DFT results

formula  space group  method  density [g/cm³]  energy above competing phases [meV/atom]  cohesive energy [eV/atom]
CuNbO3  R3c  r2SCAN meta-GGA  6.12  76  5.87